Computed values

Within DFT (PBE), a 2D form of Bi₅SbTe₉ is found to have a lattice parameter a of 7.643 Å, an average distance from each atom to its closest neighbor of 3.092 Å and a separation of the outermost nuclei along the surface normal of 7.543 Å.
SbTiO₃ [Pm3̄m] (pressurized to 4 GPa) was studied in DFT (PBEsol), where its electronic DOS in a window of about ±0.2 eV centered on the Fermi energy equals 0.428 states/eV per atom.
Within DFT (PBEsol), the strontium zirconium titanium oxide Sr₃Zr₂TiO₉ [Cmmm] is found to have a CBM effective mass of 0.64 m₀.
Within HSEsol, Rb₄Br₃Cl [Pm3̄m] is found to have a computed direct gap E_g,dir of 5.384 eV.